First-principles data

At the HSE06 ΔSCF on r²SCAN+rVV10 geometries level, a Ga atom (in C2H6Ga; bonded to 2 C, and to 2 O of the surface) of the adsorbed product of the step O-H* + GaMe3 → O-GaMe2* + CH4 on hydroxylated α-Al2O3(0001), with 15.3 bridging OH per nm² (coverage 0.73 per nm²) (remark: not checked against measurements; the product may have lower forms) shows a shift in gallium 2p3/2 core-electron binding energy (ΔCEBE) from Ga bonded to 3 C in the free Ga(CH₃)₃ molecule of -1.82 eV.

At the DFT (r2SCAN) level, La_i in a-C:H with 36 at.% H (charge state q = 0, lowest-energy site per supercell, averaged over supercells) (remark: the glass is a bond-switching model) shows a net atomic charge of La from Bader analysis of 1.71 e and a total magnetisation of 1 Bohr magnetons.

At the RPBE//r²SCAN+rVV10 level, the reaction RuCp2 → Ru(C5H5)* + C5H5* (dissociative adsorption) on Ru(0001)-(2×2)-O surface (0.25 ML, hcp sites) (lateral cell area of 1.01 nm²) (remark: r2SCAN+rVV10 missed its lab check on barriers; a higher saddle may lie on the way; the saddle covers only part of the step) shows a transition-state energy relative to the adsorbed state of 1.78 eV, a ΔE$_{TS}$ with reactants at infinite separation as reference of 2.20 eV, a reverse reaction barrier of 0.55 eV and an overall energy barrier (largest rise from any state to a later one) of 2.20 eV.

According to r²SCAN+rVV10, a Cl atom (in ClH3MoO3; bonded to Mo) of the adsorbed product of the step O-MoCl2(OH)2* + H2O → O-MoCl(OH)3* + HCl (earlier: MoCl5 binds at O-H and loses Cl as HCl, then H2O replaces the grafted group's Cl with OH, releasing HCl (twice)) on α-cristobalite SiO$_{2}$(101) with 4.9 Q³ silanols/nm² (0.61 nm⁻² coverage) (remark: the product may have lower forms) has an internuclear distance of the chlorine-molybdenum bond of 2.37 angstrom and a perpendicular height above the outermost heavy atom of the adsorbate-free substrate of 3.1 angstrom.

According to HISS, V_N near the interface of coherently strained Al$_{0.25}$Ga$_{0.75}$N on GaN(0001) (1.6 Å into the Al0.25Ga0.75N from interface 2, the N face, (000-1), of GaN against Al0.25Ga0.75N, at a site bonded to 1 Al + 3 Ga) (remark: one site in one model; the same calculation in HSE06 missed its lab check) has a U_eff = E(q+1) + E(q−1) − 2E(q) at q = +2 of -0.06 eV, a U_eff = E(q+1) + E(q−1) − 2E(q) at q = +1 of 2.78 eV and a U_eff = E(q+1) + E(q−1) − 2E(q) at q = 0 of 0.17 eV.

At the ωB97M-V//ωB97X-D3(BJ) level, gaseous TeF6 (name: tellurium hexafluoride) (remark: not checked against measurements) shows an adiabatic ionisation energy of 14.52 eV, a vertical electron affinity (VEA) of 1.70 eV and a vertical detachment energy (VDE) of the anion of 4.24 eV.

According to DFT (PBEsol), (La, Al) co-substituted perovskite CaTiO$_{3}$ (4 La on Ca sites and 4 Al on Ti sites per 8 formula units) (one SQS realization, zero-stress geometry, s.g. P1) (remark: not checked against measurements) has a computed E$_{gap}$ of 2.5 eV.

According to r²SCAN+rVV10, the reaction Hf(MeCp)2Me2 → Hf(MeCp)2Me* + Me* (Hf(MeCp)2Me2 = dimethylbis(methylcyclopentadienyl)hafnium) on amorphous HfO$_{2}$ film surface with an areal OH density of 6.7/nm² (slab cell with a surface area of 1.19 nm²) (remark: this method missed its lab check on barriers; a lower path may exist; crowded by its periodic images; one patch of a glass that a learned potential made; other bonds change too) has a ΔE‡ (from the adsorbed state) of 1.46 eV.

According to LC-ωPBE-D3(BJ)/SMD//B3LYP-D4, the aqueous cleavage of the Si-N bond of Si(OPO(OH)2)(OH)2-NHSiH3 (a cluster model of nitride in phosphoric acid) by HF2⁻ (with 3 extra explicit water molecules and 1 M etchant, via an associative route) (remark: this method missed its lab check; ωB97M-V's Si-N barriers are far below those from measured etch rates) has a maximum Gibbs energy rise from the reactants or any minimum to a later transition state at 25 °C of 26.7 kJ mol⁻¹ and a log10 of the per-bond transition state theory rate in s⁻¹ at 25 °C in 1 M etchant of 8.1.

According to optB88-vdW//rev-vdW-DF2, the reaction CH2C* → CH2* + C* on N/Ti-terminated TiN(100) (remark: the same calculation in rev-vdW-DF2 missed its lab check; the surface itself rearranges; only an estimate, as no saddle converged; the top lies below the separated reactants or products) has an activation barrier relative to the adsorbed reactant of 1.70 eV.

At the DFT (PBEsol) level, wurtzite-type Al$_{0.67}$Sc$_{0.33}$N with boron substituted on 16.7% of the cation sites ((0001) layer biaxially strained by 0%, one quasi-random Al$_{24}$Sc$_{16}$B$_{8}$N$_{48}$ structure, one polar domain) (remark: not checked against measurements) shows an elastic stiffness C$_{11}$ of 277 GPa, an elastic stiffness C$_{12}$ of 149 GPa, an elastic stiffness C$_{13}$ of 125 GPa, an elastic stiffness C$_{33}$ of 183 GPa and an elastic stiffness C$_{44}$ of 92 GPa.

At the RPBE//rev-vdW-DF2 level, the reaction of RhH(CO)$_{4}$ vapor with 2 equiv of O$_{2}$ gas yielding solid rhodium, 4 equiv of CO$_{2}$ gas and 1/2 equiv of H$_{2}$ gas (remark: this method missed its lab check, putting depositions too far uphill) shows a ΔE$_{rxn}$ (electronic) of -10.04 eV, a reaction Gibbs energy at 200 °C with all gaseous species at partial pressures of 1 bar of -10.38 eV, a reaction Gibbs energy at 300 °C with all gaseous species at partial pressures of 1 bar of -10.47 eV and a reaction Gibbs energy at 400 °C with all gaseous species at partial pressures of 1 bar of -10.56 eV.

According to a collision-limit estimate on ωB97M(2)//PBE0-D3(BJ), the gas-phase reaction [Y(NEt2)3]2 → 2 Y(NEt2)3 (remark: not checked against measurements) has a log10 of an upper bound on the high-pressure rate constant in s⁻¹ at 200 °C of -4.0, a log10 of an upper bound on the high-pressure rate constant in s⁻¹ at 300 °C of 0.2 and a log10 of an upper bound on the high-pressure rate constant in s⁻¹ at 400 °C of 3.2.

At the DFT (r2SCAN) level, an extra Cu atom in organosilicate glass (SiCOH) with one methyl group to each Si (charge +1, mean over cells' lowest sites) (remark: the glass is a bond-switching model) shows a net atomic charge of Cu from Bader analysis of 0.72 e and a total magnetisation of 0 Bohr magnetons.

According to binary-encounter-Bethe (BEB) theory on Hartree-Fock orbitals with an ωB97M-V threshold, gaseous GaF3(SMe2) (name: (dimethyl sulfide)trifluorogallium) (remark: not checked against measurements) has a total electron impact ionisation cross-section at 12 eV of 0.0968 Å², a total electron impact ionisation cross-section at 15 eV of 0.486 Å², a total electron impact ionisation cross-section at 20 eV of 2.52 Å², a total electron impact ionisation cross-section at 30 eV of 6.75 Å², a total electron impact ionisation cross-section at 50 eV of 11.1 Å² and a total electron impact ionisation cross-section at 70 eV of 12.7 Å².

At the DFT (r2SCAN) level, oxygen vacancy (V_O) in amorphous indium gallium oxide with In:Ga = 1:2 (180-atom supercell, sample 3, E$_{F}$ at the CBM, referenced to ½O$_{2}$) (remark: a learned potential made the glass; not checked against measurements) shows an E$_{f}$ at the most stable site (q = +2) of 2.35 eV and an E$_{f}$ at the most stable site (q = 0) of 3.04 eV.

At the DD-RSH-CAM + a hydrogenic model with r²SCAN's band mass level, a substitutional As impurity at the Si site in 3C-silicon carbide (F$\bar{4}$3m, cubic) (remark: this method missed its lab check) shows a (0/+1) CTL above the VBM of 2.40 eV and a (0/+1) CTL below the CBM of 0.04 eV. In experiments on SiC (4H, P63mc), the defect level below the conduction band is 127 meV (for As, donor, cubic site).

At the r²SCAN+rVV10 level, cubic rock salt Ga$_{0.75}$Sc$_{0.25}$N:O (O on 6.25% of anion sites) with compensating cation vacancies on 2.08% of cation sites (zero stress, one Ga$_{35}$Sc$_{12}$N$_{45}$O$_{3}$ special quasirandom structure (SQS)) shows an effective coordination number of O of 4.8 and an average length of bonds to O of 2.136 angstrom.

According to CCSD(T)//ωB97X-D3(BJ), Br atom loss from gaseous WOBr$_{3}$ to form WOBr$_{2}$ (remark: not checked against measurements; some of this molecule's thresholds have a large triples correction; a ground state's spin is unsure) has a bond dissociation energy D_0 of 3.12 eV.

At the RPBE//r²SCAN+rVV10 level, the reaction O-H* + SiMe3(NMe2) → O-SiMe3* + HNMe2 (first ligand exchange) on Si0.5Ge0.5(100), with OH on each dimer's Si and H on its Ge, on alternate sides of the row (lateral cell area of 1.22 nm²) (remark: r2SCAN+rVV10 missed its lab check on barriers; one random arrangement of the alloy) shows a transition-state energy relative to the adsorbed state of 0.73 eV, a ΔE$_{TS}$ with reactants at infinite separation as reference of 0.71 eV and a reverse reaction barrier relative to the adsorbed product state of 1.25 eV.

At the RPBE//rev-vdW-DF2 level, CHCHCCO adsorbed on Ir(111) (remark: the same calculation in rev-vdW-DF2 missed its lab check) shows a formation energy referenced to gas-phase CH$_{4}$, H$_{2}$O and H$_{2}$ of 5.93 eV.

At the DD-PBE0 level, substitutional N at the O site in a-InGaZnO with In:Ga:Zn = 2:3:1 (at an O position whose bonds measured 1.94 and 2.06 Å to Ga and 2.23 and 2.37 Å to In before the defect was created) (remark: a learned potential made the glass; not checked against measurements, and a related check on crystals missed; a single hole may be bound too weakly; one site in one model) shows a (0/+1) CTL below the CBM of 0.67 eV, a (−1/0) CTL below the CBM of 1.72 eV, a (0/+1) CTL above the VBM of 2.85 eV and a (−1/0) CTL above the VBM of 1.80 eV.

At the rev-vdW-DF2//r²SCAN+rVV10 level, the reaction MoCl5 → MoCl4* + Cl* at a full inhibitor layer of butylphosphonic acid (bound by BuPO3H2 → PC4H10O3* + ½ H2; 5.9 per nm²), less one molecule per cell, on clean (110) facet of Mo (slab cell with a surface area of 1.54 nm²) (remark: not checked against measurements; an unconfirmed saddle; the inhibitors move aside, over an unknown barrier; the reference layer relaxed to a lower form) shows a ΔE‡ relative to the separated reactants of -0.43 eV.

According to rev-vdW-DF2, I adsorbed on the Al/Ni-terminated (110) surface of NiAl with 7.5 preadsorbed Cl atoms per nm² (lateral cell area: 0.94 nm²) (remark: this method missed its lab check on clean surfaces) has a ΔE$_{ads}$ (negative for stable adsorption) of -2.73 eV and a change in adsorption energy relative to the clean surface (positive = weaker binding) of 0.01 eV.

At the DFT (r2SCAN) level, an In atom (bonded to 5 O and 1 H; to 5 O without the defect; 2.02 Å from the defect) at interstitial H (charge -1; as H on metal; nearest metals In at 1.8 Å, In at 2.0 Å, Ga at 3.0 Å, Ga at 3.0 Å and In at 3.1 Å) in am-InGaZnO$_{4}$ (remark: not checked against measurements; a learned potential made the glass; usually not the lowest form at this charge; includes a lasting rearrangement of the glass; without the cell's charged background, about 0.2 eV higher per unit of positive charge; with the core hole its sign may differ) shows an initial-state ΔBE(In 1s) vs. the In mean in the defect-free film of -0.42 eV and an initial-state In 1s core-level binding energy shift relative to the same atom in the defect-free structure of -0.28 eV.

At the r²SCAN+rVV10 level, the reaction Mo(CO)6 → MoC6O6(NH2)* (in which the surface's Si-N bond parts, with what it took from the surface in brackets) at a full inhibitor layer of butylamine (bound by BuNH2 → C4H11N*; 1.7 per nm²), less one molecule per cell, on non-crystalline Si$_{3}$N$_{4}$ with 4.3 surface NH$_{2}$ and 4.3 surface NH per square nanometer (slab cell with a surface area of 1.16 nm²) (remark: one patch of a glass that a learned potential made; the slab has a lower form) shows a q$_{Bader}$ of the reacting Si atom at the transition state of 3.14 e, a q$_{Bader}$ of the reacting N atom at the transition state of -1.28 e, a q$_{Bader}$ of the reacting C atom at the transition state of 0.93 e and a q$_{Bader}$ of the reacting O atom at the transition state of -1.29 e.

According to DFT (r2SCAN), an interstitial O2 molecule in amorphous In-Ga-Zn oxide (In:Ga:Zn = 10:1:1) (charge -1, as a superoxide ion, with O bonded to In at 2.24 Å, In at 2.33 Å, and O bonded to In at 2.41 Å) (remark: a learned potential made the glass) has a d(O–O) of 1.331 angstrom, a harmonic wavenumber of the highest localised defect vibration (host immobilised) of 1135 cm⁻¹ and an avg. Bader charge per atom of that O of -0.42 e.

At the HSE06 on r²SCAN geometries level, an O atom (bonded to 2 In and 2 Ga; 2.90 Å from the defect) at an O vacancy holding one H (charge +1; as H on metal; the missing O was bonded to 2 In and 1 Ga; nearest metals Ga at 1.8 Å, In at 2.6 Å, In at 2.6 Å, Ga at 2.9 Å and In at 3.6 Å) in amorphous InGaO_x (In/Ga = 3/1) (remark: such values missed their lab check; a learned potential made the glass) shows an electric quadrupole coupling constant C_Q of the O-17 nucleus of -3.14 MHz.

According to DFT (r2SCAN), an O atom (bonded to 1 In, 1 Ga and 1 Zn at 1.80 to 2.10 Å) in amorphous mixed oxide of indium, gallium and zinc in the atomic proportions 1:1:4 (defect-free quenched configuration #3) (remark: such values missed their lab check; a learned potential made the glass) has an electric quadrupole coupling constant C_Q of the O-17 nucleus of 5.19 MHz and an electric-field-gradient (EFG) asymmetry η of 0.42.

At the B2GP-PLYP-D3(BJ)//ωB97X-D3(BJ) level, the gas-phase dissociation Pt(MeCp)Me → PtMe + MeCp (remark: not checked against measurements; a ground state's spin is unsure) shows a bond dissociation energy D_0 of 2.73 eV.

At the RPBE//rev-vdW-DF2 level, the surface reaction HCl(ads) → Cl(ads) + H(ads) on Si-terminated Mo$_{3}$Si(110) (remark: the saddle is mainly another motion than the bond's breaking; the reactant is unbound in this method, so this means little) shows an activation barrier relative to the adsorbed reactant of 0.01 eV.

According to r²SCAN+rVV10, H$_{2}$S adsorbed on silicon (100)-(2×1) with one OH and one H on every dimer, the OH groups lined up on the same side of the row (molecularly adsorbed at 0.85 per nm²) has a S-H(ads)···O hydrogen bond length (shortest, H···O) of 1.96 angstrom and a largest adsorption-induced change in S-H bond length of 0.015 angstrom.